Computed values

With r²SCAN+D3(BJ), we obtain for tetragonal SrClI (P4/nmm) (remark: without LO-TO splitting) a highest zone-center phonon of 219 cm-1. Calculations on cubic GaIrHfMg (F-43m) with PBEsol (remark: without LO-TO splitting) yield a highest zone-center phonon of 308 cm-1. With PBEsol, we obtain for trigonal PbKCsF<sub>6</sub> (P3m1) (-1% biaxial strain in the (0001) plane) (remark: without LO-TO splitting) a highest zone-center phonon of 491 cm-1. With HSE06, we obtain for tetragonal Al<sub>3</sub>NiLa (I-4m2) (remark: without LO-TO splitting) a highest zone-center phonon of 402 cm-1. With PET-OMAD-S (machine-learned potential), we obtain for orthorhombic PtRhTi (Imm2) (remark: without LO-TO splitting) a highest zone-center phonon of 214 cm-1. Calculations on Pb2Sb2O7 (Imma) with MACE-MPA-0 (machine-learned potential) (remark: without LO-TO splitting) yield a highest zone-center phonon of 714 cm-1. With rVV10, we obtain for tetragonal ordered AuBr<sub>0.5</sub>I<sub>0.5</sub> (P4<sub>2</sub>cm) (remark: without LO-TO splitting) a highest zone-center phonon of 210 cm-1. Calculations on hexagonal Sc<sub>2</sub>GeTe (P6<sub>3</sub>/mmc) with PBEsol (remark: without LO-TO splitting) yield a highest zone-center phonon of 265 cm-1. Calculations on KTaO3 (Pm-3m) (+5.4% shear strain between [001] and [110]) with r2SCAN (remark: without LO-TO splitting) yield a highest zone-center phonon of 555 cm-1. When unstrained KTaO3 (cubic perovskite, Pm-3m) is measured, the highest zone-centre phonon is 838 cm⁻¹ (295 K, infrared reflectance). Calculations on rhombohedral SnCoBa<sub>2</sub> (R3m) with r2SCAN (remark: without LO-TO splitting) yield a highest zone-center phonon of 155 cm-1. Calculations on monoclinic TiMoZr<sub>2</sub>Si<sub>4</sub> (Pm) with MACE-MPA-0 (machine-learned potential) (remark: without LO-TO splitting) yield a highest zone-center phonon of 378 cm-1. With HSE06, we obtain for cubic AgSeF<sub>6</sub> (Fm-3m) (on the lattice of AgTeF6) (remark: without LO-TO splitting) a highest zone-center phonon of 513 cm-1.